Simulation summary

At the r2SCAN on r2SCAN+rVV10 geometries level, a surface Ru atom (bonded to 9 Ru, and to N of the adsorbate; 0.1 Å above the adsorbate-free surface's top heavy atom; one of 3 alike) beside the adsorbed product of the step NMe2* → NMe* + CH3* (earlier: NMe2 is adsorbed alone) on clean Ru(0001) surface (0.99 nm⁻² coverage) (remark: the product may have lower forms) shows a ground-state partial charge on Ru from Bader analysis of 0.17 e, a final-state Bader charge of Ru, including the core-hole charge of -0.14 e and a range of initial-state Ru 3d5/2 core-level shifts among like atoms (max − min) of 0.08 eV.
At the r2SCAN on r2SCAN+rVV10 geometries level, a surface Ru atom (bonded to 6 Al and 4 Ru, and to Zn of the adsorbate; level with the adsorbate-free surface's top heavy atom; one of 2 alike) beside reacted ZnMe2 (split into CH3Zn (on Ru) and CH3 (on Al and Ru)) on bare RuAl(110) (coverage 1.00 per nm²) (remark: other products may be lower) shows a ground-state partial charge on Ru from Bader analysis of -1.84 e and a final-state Bader charge of Ru, including the core-hole charge of -1.67 e.